DFT results

In experiments on unstrained AlSb (F-43m), the hole mass is 0.4 m_e (mean value). In experiments on unstrained AlSb (zincblende, F-43m), the shear modulus is 31.1 GPa (isotropic polycrystal average) and the Young's modulus is 79.4 GPa (isotropic polycrystal average). At the GGA-PBEsol level, AlSb (space group F-43m) (+2.25% uniaxial strain along [111]) shows a reciprocal of the direction-averaged inverse hole effective mass of 0.168 m_0, a G_VRH of 29.03 GPa, an E_VRH of 73.11 GPa, a strain energy of 4.200 meV atom⁻¹ and a uniaxial stress (+ tensile, − compressive) of 2.026 GPa.